Calculated properties

| Formula | Symmetry | Case | Method | Remark | Result | observed |
|---|---|---|---|---|---|---|
| tetragonal Ti<sub>2</sub>TaNbAl<sub>12</sub> | P4/mmm | - | HSE06 | - | elastic constant C33 267.2 GPa; elastic constant C44 111.7 GPa; Poisson's ratio (Hill average) 0.169 | - |
| beta-Pu<sub>2</sub>O<sub>3</sub> (0001) surface | - | 11.7 Å thick film | LDA+U | - | net magnetic moment 2.00 μB per atom | - |
| orthorhombic Fe<sub>14</sub>CoSi | Cmmm | neutral antisite silicon on the iron sublattice (Si<sub>Fe</sub>) (site 3 of 6), supercell of 32 atoms | vdW-DF2 | - | density of states within about 0.4 eV of the Fermi level 0.986 states/eV per atom; spin polarisation near the Fermi level 2.09 %; net spin moment of the cell 60.23 μB; largest spin moment on one atom 2.286 μB | - |
| tetragonal PtNiCu<sub>2</sub> | I4/mmm | neutral vacant copper site (Va<sub>Cu</sub>), supercell of 32 atoms | PBEsol | - | spin polarisation near the Fermi level -14.09 %; largest spin moment on one atom 0.254 μB | - |
| monoclinic Mg<sub>2</sub>Cd<sub>4</sub>SSe<sub>5</sub> | Pm | antimony substituting for selenium (Sb<sub>Se</sub>) (site 1 of 5), site fraction 1/10 | PBEsol | doubtful: the moment doesn't fit the electron count, so bands are partly filled on this k-mesh | net spin moment of the cell 0.704 μB; largest spin moment on one atom 0.173 μB | - |
| SrBi2HfSO5 | P1 | - | r2SCAN | - | density 7.428 g/cm³; mean distance to the nearest neighbour 2.174 Å; lattice constant a 5.863 Å; lattice constant b 5.928 Å; lattice constant c 6.514 Å; mean distance from O to its nearest neighbour 2.083 Å | - |
| triclinic Mg<sub>7</sub>AuC<sub>12</sub> | P1 | dopants close together | HSE06 | - | computed widest gap near the Fermi level 0.922 eV; computed gap between filled and empty levels 0.922 eV | - |
| Ba4Sr4Si3Ge | P-43m | - | PBEsol | - | volume 38.7 Å³ per atom | - |
| NaLiBe2As2 | P-3m1 | (11-20) surface, 3.8 Å film | HSE06 | - | surface energy 0.56 J/m² | - |
| Ba3LaO4 | I4/mmm | - | r2SCAN | - | formation energy -2.82 eV per atom | - |
| tetragonal TiSiSb (100) surface | P4/nmm | 10.8 Å thick film | vdW-DF-cx | - | density of states within about 0.2 eV of the Fermi level 0.639 states/eV per atom | - |
| cubic Mg<sub>2</sub>Ge | - | zirconium substituting for magnesium (Zr<sub>Mg</sub>), site fraction 1/16 | AM05 | doubtful: the moment doesn't fit the electron count, so bands are partly filled on this k-mesh | computed widest gap near the Fermi level 0.337 eV; computed gap between filled and empty levels 0.000 eV | undoped Mg2Ge (antifluorite, Fm-3m): band gap = 0.54 eV (298 K) |
| monoclinic Na<sub>2</sub>LaYSe<sub>4</sub> | P2/m | neutral antisite lanthanum on the yttrium sublattice (La<sub>Y</sub>), supercell of 32 atoms | r2SCAN | - | mean outward shift of the defect site's first shell of neighbours 0.099 Å; largest shift of a host atom 0.113 Å | - |
| tetragonal TaVMn<sub>2</sub>Ir<sub>2</sub>Al<sub>2</sub> | P-4m2 | neutral antisite vanadium on the manganese sublattice, relative to the pure elements, supercell of 32 atoms | PBEsol | - | formation energy 0.73 eV | - |
| Rh3Pb2S2 | R-3m | In substituting for Pb (6-fold site), 1 in 8 | optB86b-vdW | doubtful: the average over energy may be far from the value at the Fermi level itself, and can even change the other way | density of states within about 0.4 eV of the Fermi level 0.467 states/eV per atom | - |
| rhombohedral Nb<sub>3</sub>V<sub>3</sub>Pt<sub>2</sub> | R32 | - | PBEsol | - | volume 15.2 Å³ per atom | - |
| tetragonal CaMgLaAg | P4mm | indium substituting for magnesium (In<sub>Mg</sub>), site fraction 1/8 | PBEsol | - | density of states within about 0.4 eV of the Fermi level 0.848 states/eV per atom | - |
| tetragonal Cs<sub>2</sub>AgPbCl<sub>6</sub> | I4/mmm | neutral vacant cesium site (Va<sub>Cs</sub>), supercell of 40 atoms | r2SCAN+SOC | - | density of states within about 0.4 eV of the Fermi level 0.160 states/eV per atom | - |
| orthorhombic YSc<sub>2</sub>O<sub>4</sub> | Cmcm | phosphorus substituting for oxygen (P<sub>O</sub>) (next to 2 Sc and 2 Y), site fraction 1/24 | MACE-MPA-0 (machine-learned potential) | - | substitution energy 5.31 eV | - |
| stannite-type Cu<sub>2</sub>HgSnSe<sub>4</sub> | - | boron substituting for tin (B<sub>Sn</sub>), site fraction 1/4 | HSE06 | doubtful: it includes the strain energy of another functional's geometry | substitution energy 1.78 eV | - |
| rhombohedral K<sub>3</sub>TaSeTe<sub>3</sub> | R3m | neutral vacant tantalum site (Va<sub>Ta</sub>), supercell of 32 atoms | r2SCAN | - | computed gap between filled and empty levels 0.524 eV | - |
| orthorhombic Ca<sub>4</sub>Cu<sub>3</sub>Zn | Pmm2 | neutral copper self-interstitial (Cu<sub>i</sub>), supercell of 32 atoms | rev-vdW-DF2 | - | density of states within about 0.4 eV of the Fermi level 0.591 states/eV per atom | - |
| monoclinic LiPoO<sub>2</sub>Br (001) surface | P2<sub>1</sub>/m | 14.3 Å thick film | HISS | - | ionization potential 6.87 eV | - |
| ScVPd14 | P4/mmm | neutral Sc-on-Pd antisite (site 3 of 5), 32-atom cell, from the pure elements | MACE-MPA-0 (machine-learned potential) | - | formation energy -3.12 eV | - |